DFT results

DFT-r2SCAN gives Na3Tl2Pb2F9 (sodium thallium lead fluoride) (space group C2/m) a magnetization M of 0.00 μB per atom.